When tetragonal LiMgSr4 [I422, tetragonal] (-1.5% (100) biaxial strain) is calculated with MACE-MPA-0 (machine-learned potential), the energy relative to the unstrained structure is 1.477 meV per atom and the mean in-plane normal stress in the tension-positive convention is -0.371 GPa.
We ran PBE on trigonal AlGa3In2N6 [P3m1, trigonal] and found that its volume is 13.0 Å³/atom.
When trigonal CGeSn2 [P3m1, trigonal] is calculated with PW91 (remark: doubtful: it includes the strain energy of another functional's geometry), the formation energy from the elements is 0.64 eV/atom.
When WMoN2 [P3m1] (-1.6% biaxial strain in the (0001) plane) is calculated with r2SCAN, the volume is 9.9 Å³/atom.
We ran PBEsol on tetragonal CdSb2Si [P4/mmm, tetragonal] and found that its near-Fermi-level density of states (DOS, window half-width ≈ 0.2 eV) is 0.470 states/eV per atom.
When monoclinic CrMo2N6W3 [C2/m, monoclinic] (+2.4% (001) biaxial strain) is calculated with MACE-MPA-0 (machine-learned potential), the energy relative to the unstrained structure is 21.60 meV per atom and the mean in-plane normal stress in the tension-positive convention is 14.05 GPa.
We ran LDA on CoZnO2 [P3m1] (-3% biaxial strain in the (0001) plane) (remark: not the ground state; doubtful) and found that its energy relative to the unstrained structure is 13.67 meV per atom.
We ran SevenNet-0 (machine-learned potential) on cubic Cd3Y [Fm-3m, cubic] and found that its bulk modulus K is 54 GPa.
When YInN2 [R-3m] is calculated with PBEsol, the bulk modulus K is 172 GPa.
We ran MACE-MPA-0 (machine-learned potential) on trigonal AlAs2In5P4 [P3m1, trigonal] (ε_biax = -3% in the (0001) plane, all other strains zero) and found that its energy relative to the unstrained structure is 24.89 meV per atom and its mean in-plane normal stress in the tension-positive convention is -5.345 GPa.
We ran LDA on Sr2AlNbO6 [P4/mmm] (+1.6% biaxial strain in the (001) plane, other dimensions held) and found that its nearest-neighbor distance averaged over all atoms is 2.074 angstrom, its minimum first-shell distance around Nb is 1.940 angstrom and its longest Nb bond length in the first coordination shell is 1.976 angstrom.
When trigonal ordered In0.5Sc0.5N [P3m1, trigonal] (uniaxially strained by -2% along [1-100]) is calculated with PBEsol, the CBM effective mass is 0.21 mₑ.
When monoclinic Al5Co2 [C2/m, monoclinic] (ε_biax = +2.4% in the (100) plane, all other strains zero) is calculated with LDA, the near-Fermi-level density of states (DOS, window half-width ≈ 0.2 eV) is 0.437 states/eV per atom, the energy relative to the unstrained structure is 15.46 meV per atom and the mean in-plane normal stress in the tension-positive convention is 7.406 GPa.
When In2O [Pn-3m] is calculated with vdW-DF, the volume is 26.5 Å³/atom.
When rhombohedral ordered Sn0.0625Ge0.1875Si0.75 [R3m, rhombohedral] (-1.5% (0001) biaxial strain) is calculated with r2SCAN, the strain perpendicular to the (0001) plane is 0.623 %.
We ran PBEsol on rhombohedral AlInN4Sc2 [R-3m, rhombohedral] and found that its computed minimum vertical band gap is 2.025 eV.
We ran PBE on tetragonal sodium yttrium oxide [I41/amd, tetragonal] (fixed NaLuO2 cell) and found that its nearest-neighbor distance averaged over all atoms is 2.268 angstrom and its average distance from the Y site to its 6 nearest neighbors is 2.274 angstrom.
When orthorhombic lanthanum gallate [Imma, orthorhombic] (+1.5% (010) biaxial strain) is calculated with PET-MAD-S 1.6 (machine-learned potential), the energy relative to the unstrained structure is 5.190 meV per atom and the mean in-plane normal stress in the tension-positive convention is 4.605 GPa.
When trigonal NbS3TeW [P3m1, trigonal] is calculated with r²SCAN+rVV10, the near-Fermi-level density of states (DOS, window half-width ≈ 0.2 eV) is 0.467 states/eV per atom.
We ran PET-OMat-S (machine-learned potential) on VW4Ge3Si7 [Cm] (-3.6% biaxial strain in the (100) plane, other dimensions held) and found that its energy relative to the unstrained structure is 62.88 meV per atom and its mean in-plane normal stress in the tension-positive convention is -22.01 GPa.
We ran PBE on Ba2MgB6O12 [R-3] and found that its formation energy from the elements is -2.66 eV/atom.
When beta-cupric pyrophosphate (+1% (100) biaxial strain) is calculated with PBE+U+D3(BJ) (remark: not the ground state), the highest spin magnetic moment among all atomic sites is 0.762 μ_B.
When a freestanding sheet of CaH4MgO4 (fixed CaH4CdO4 cell) is calculated with PBE, the electron affinity (EA) is 1.36 eV.
When tetragonal BaNbO6PbZr [P42/mmc, tetragonal] is calculated with PBEsol, the near-Fermi-level density of states (DOS, window half-width ≈ 0.4 eV) is 0.266 states/eV per atom and the energy relative to the F-43m ordering is 3.003 meV per atom.